Simulation summary

compound & method & remark & result \\
\hline
film of SnSe(100) [Pnma] on SnS(100) & r2SCAN+rVV10 & - & work of separation 0.561 J/m²; shortest distance across 3.46 Å; interface dipole -0.0353 eV \\
film of MgO(100) on BaMgF$_4$(010) & r2SCAN+rVV10 & - & work of separation 0.692 J/m²; shortest distance across 2.03 Å; interface dipole 0.325 eV \\
film of Ru$_5$Si$_3$(110) on SrTiO$_3$(110) & r2SCAN+rVV10 & this method failed a lab check: work of separation & work of separation 1.91 J/m² \\
film of SrTiO$_3$(110) on cubic LaAlO$_3$(110) & r2SCAN+rVV10 & - & work of separation 3.50 J/m²; shortest distance across 1.88 Å; interface dipole 0.161 eV \\
film of Rb$_2$S(110) on SnTe(110) & r2SCAN+rVV10 & - & work of separation 0.474 J/m²; shortest distance across 2.51 Å; interface dipole -1.81 eV \\
film of La$_2$O$_2$S(0001) on LaOF(101) & r2SCAN+rVV10 & - & work of separation 1.79 J/m²; shortest distance across 2.32 Å; interface dipole -0.287 eV \\
Pm-3m BaZrO3(100) on P-4m2 InGaAs2(001) [zincblende (100)], fit 3 & r2SCAN+rVV10 & - & work of separation 1.20 J/m²; shortest distance across 1.89 Å; interface dipole -1.20 eV \\
film of Si$_3$Ge(110) [diamond structure (100)] on MoSe$_2$(0001) & r2SCAN+rVV10 & - & work of separation 0.356 J/m²; shortest distance across 2.50 Å; interface dipole 0.393 eV \\
film of NiAl(110) on AlN(10$\bar{1}$0) & r2SCAN+rVV10 & this method failed a lab check: work of separation & work of separation 2.05 J/m² \\
P41212 MgAs4(100) on F-43m CdTe(110) & r2SCAN+rVV10 & - & work of separation 0.350 J/m²; shortest distance across 2.60 Å; interface dipole -0.304 eV \\
P63/mcm Y5Si3(0001) on I4/mmm Mn2Au(110) & r2SCAN+rVV10 & - & work of separation 2.35 J/m²; shortest distance across 2.51 Å; contact potential -1.12 eV \\
film of RbF(100) on Ca$_3$WO$_6$(10$\bar{1}$), fit 2 & r2SCAN+rVV10 & - & work of separation 0.649 J/m²; shortest distance across 2.28 Å; interface dipole -2.71 eV \\
film of Ti$_2$GaN(10$\bar{1}$0) on InSb(110) & r2SCAN+rVV10 & this method failed a lab check: work of separation & work of separation 1.04 J/m² \\
film of BeS(110) on TiO$_2$(100) [P4$_2$/mnm] & r2SCAN+rVV10 & - & work of separation 0.324 J/m²; shortest distance across 1.59 Å; interface dipole 0.302 eV \\
film of ZnGeP$_2$(110) on CuGaSe$_2$(110) & r2SCAN+rVV10 & - & work of separation 1.57 J/m²; shortest distance across 2.22 Å; interface dipole 0.142 eV \\
film of InN(11$\bar{2}$0) on InGaN$_2$(100) [wurtzite (11-20)] & r2SCAN+rVV10 & - & work of separation 3.76 J/m²; shortest distance across 1.95 Å; interface dipole -0.862 eV \\